Computed values

DFT (r2SCAN) gives CsBiCr2O8 (P-3, #147) an electron density of states mass of 7.5 m_e, an effective density of conduction states at 300 K of 5.2e+20 per cm³, a distance to the next conduction band of 0.10 eV, a hole mass of 6.5 m_e, a hole density of states mass of 5.1 m_e and an effective density of valence states at 300 K of 2.9e+20 per cm³. DFT (r2SCAN) gives Ca2PtO4 (Cmmm, #65) an electron density of states mass of 4.0 m_e, an effective density of conduction states at 300 K of 2e+20 per cm³, a distance to the next conduction band of 1.05 eV, a hole mass of 1.8 m_e, a hole density of states mass of 2.1 m_e and an effective density of valence states at 300 K of 7.5e+19 per cm³.